DFT results

rev-vdW-DF2 gives V_Se–O_Se vacancy–substitution complex, coplanar, in isolated monolayer 2H-WSe$_{2}$ a most stable charge with Fermi level in mid gap of 0.00 e.
rev-vdW-DF2 predicts that freestanding 2H-WS$_{2}$ (monolayer, 4% biaxial tensile strain) with one adsorbed Au atom has a most stable charge with Fermi level in mid gap of 0.00 e.
r2SCAN+rVV10 predicts that freestanding 2H-MoS$_{2}$ (monolayer, 2% biaxial tensile strain) with one adsorbed Mo atom has a most stable charge with Fermi level in mid gap of 1 e.